Simulation summary

We ran HSE on Ga₃Al₅PAs₇ (space group R3m, no. 160) (P = 4.5 GPa) and found that its mean atomic volume is 21.4 Å3/atom.